Calculated properties

Crystal	System	Theory	Remark	Result
polar Pca2₁ HfO2 containing Gd on 12.5% of cation sites together with compensating O-site vacancies on 3.12% of O sites	on a (001) polar-phase template at -2% epitaxial strain, in its own energetically favored orientation, one Hf28Gd4O62 quasirandom configuration	HSE06 on r2SCAN+rVV10 geometries	not checked against measurements; 4f levels left out	calculated band gap (counting any defect levels) 5.4 eV
polar Pca2₁ Hf0.5Zr0.5O2 containing Mg on 6.25% of cation sites together with compensating O-site vacancies on 3.12% of O sites	(001) film, -2% biaxial strain, Hf15Zr15Mg2O62 SQS cell, homogeneous polarization switching via the tetragonal phase	HSE06 on r2SCAN+rVV10 geometries	-	calculated band gap (at the transition state) 5.6 eV
t-phase ZrO2 (space group P42/nmc) with 6.25 cation% Sr and 6.25 cation% W	zero pressure, one Zr28Sr2W2O64 SQS	r2SCAN+rVV10	not checked against measurements	calculated band gap (counting any defect levels) 3.2 eV
tetragonal (P42/nmc) Hf0.5Zr0.5O2 with K on 6.25% of the cation sites and compensating vacancies on 4.69% of the O sites	stress-free, one quasi-random Hf15Zr15K2O61 cell	r2SCAN	not checked against measurements; the tetragonal cell is distorted, and is tetragonal only on average	calculated band gap (counting any defect levels) 4.5 eV
perovskite SrZrO3 with 1 La and 1 K for Sr per 8 formula units	unstressed, most stable arrangement identified, Pm space group	HSE06 on r2SCAN+rVV10 geometries	not checked against measurements	calculated band gap 5.4 eV
bilayer of GaSe-type GaInS2 (S-Ga-In-S from the bottom) in AbbA CaaC stacking	bottom-up stacking notation, uppercase anions	optB86b-vdW	not checked against measurements	calculated band gap 1.4 eV
B3-type AlN with cation-site occupancies of 8.33% Ga and 8.33% Y	zero pressure, one Al40Ga4Y4N48 SQS	HSE06 on r2SCAN+rVV10 geometries	this method missed its lab check	calculated band gap (counting any defect levels) 4.3 eV
polar orthorhombic (Pca21) ZrO2 with Sn on 6.25% of the cation sites	(001) film at +2% biaxial strain, one quasi-random Zr30Sn2O64 cell, uniform polarization reversal with oxygen crossing the cation planes, through Pbcm	HSE06 on r2SCAN+rVV10 geometries	-	calculated band gap (at the transition state) 4.9 eV